Simulation summary

Crystal  Space group  Functional  λ at the reflectance dip [nm]  Reflectance R(λ_dip) [%]
Sc3Au4Zn2In2  P-3m1, trigonal  r2SCAN  530  52